Calculations on a substitutional titanium impurity at the indium site (Ti_{In}) (site 2 of 2) in monoclinic InVO4 in C2/m (on 1 of 4 sublattice sites) with hybrid DFT (HSE06) yield a unit-cell edge length a of 10.07 angstrom, a b-axis lattice constant of 9.404 angstrom, a cell length c of 7.035 angstrom, an average bond length at the dopant site (6 nearest neighbors) of 2.023 angstrom and a volumetric strain based on volume per atom of -2.751 %.

Calculations on a (100)-oriented ordered Cd0.2Zn0.8O surface in I-4 (t_film = 3.7 Å) with DFT (r2SCAN) yield a γ_surf of 1.8 J/m².

Calculations on Ba2Au4ZnGe3 in P-4m2 with PET-OMat-S (machine-learned potential) yield an arithmetic mean of the Voigt and Reuss shear moduli of 21.17 GPa, a Young's modulus E in the Hill approximation of 56.91 GPa, a second-order elastic constant C11 of 97.02 GPa, a second-order elastic constant C12 of 28.96 GPa, a second-order elastic constant C13 of 53.04 GPa and a second-order elastic constant C33 of 86.18 GPa.

With vdW-DF-C09, we obtain for a (311)-oriented CaTl3 surface in Pm-3m (t_film = 8.6 Å) (remark: doubtful: it includes the strain energy of another functional's geometry) a γ_surf of 0.7 J/m².

With DFT (LDA), we obtain for a substitutional arsenic impurity at the sulfur site (As_{S}) (site 2 of 2) in ordered In0.5Ga0.5S0.25Se0.75 in P1 (on 1 of 4 sublattice sites) (remark: doubtful) a total spin moment m_s of the cell of 0.000 μ_B and a highest spin moment of any atom of 0.000 μ_B.

With SG4, we obtain for a (110) film of RhPtPd2Ga2 (about 7 Å thick (on the ordered crystal's own axes)) a DOS near E_F (about ±0.2 eV) of 0.603 states/eV per atom.

Calculations on a (10-11)-oriented MgNi6Ge6 surface in P6/mmm (t_film = 3.8 Å) with DFT (LDA) yield a DOS near E_F (about ±0.2 eV) of 0.597 states/eV per atom.

Calculations on a neutral chromium vacancy (V_{Cr}) in Cr3GaTiSe8 in R3m (26-atom simulation cell, with respect to the elemental phases) with DFT (PBEsol) yield a formation energy E_f of 2.7 eV.